α-cristobalite SiO2(101) with 2.4 OSiMe3 and 2.4 OH per nm², C atom (in C7H6O; bonded to H and 2 C; one of 5 alike) of reacted benzaldehyde (turned into C8H9O (with CH3 from the slab, on Si)), coverage 0.61 per nm²
functional: r2SCAN ΔSCF on r2SCAN+rVV10 geometries
remark: its lab check passed, but had no case like this; one of several forms of this termination; other products may be lower
C 1s binding energy (referenced to the vacuum level of the adsorbate-free surface, calibrated to one measured line): 289.11 eV

Mo(110) slab with a p(2×1) array of O adatoms in threefold-coordinated hollows (½ monolayer), C atom (bonded to 2 H, C and Al; C-C 1.53 Å, C-Al 2.03 Å) of intact adsorbed AlEt3, surface coverage 0.89 nm⁻²
functional: RPBE ΔSCF on r2SCAN+rVV10 geometries
remark: its lab check passed, but had no case like this; at best metastable, as a reacted form is lower
C 1s binding energy (referenced to the Fermi level, calibrated to one measured line): 283.07 eV

Ru(0001), with a full layer of H in fcc hollows, C atom (in C4H10AlO; bonded to 3 H and Al) of reacted AlMe2(OiPr) (split into C4H10AlO (on Ru) and CH4 (with H from the slab, with no bond to the surface)), coverage 0.99 per nm²
functional: RPBE ΔSCF on r2SCAN+rVV10 geometries
remark: its lab check passed, but had no case like this; other products may be lower
C 1s binding energy (referenced to the Fermi level, calibrated to one measured line): 283.41 eV

amorphous HfO₂ with 6.7 OH groups/nm², C atom (bonded to H, O and C, and to O of the surface) of intact adsorbed MeCHO, surface coverage 0.84 nm⁻²
functional: r2SCAN ΔSCF on r2SCAN+rVV10 geometries
remark: its lab check passed, but had no case like this; one small patch, and a learned potential made the glass; a bond of the surface opens
C 1s binding energy (referenced to the vacuum level of the adsorbate-free surface, calibrated to one measured line): 292.40 eV